How well do first-principles methods describe Nd3CuSnSe7 (P63)?

### Density
| source | value | notes |
|---|---|---|
| r2SCAN+rVV10 | 6.4 g/cm³ | calculated |
| HSE06 | 6.3 g/cm³ | calculated |
| lab | 6.4953 g/cm³ | hexagonal, calculated from lattice parameters |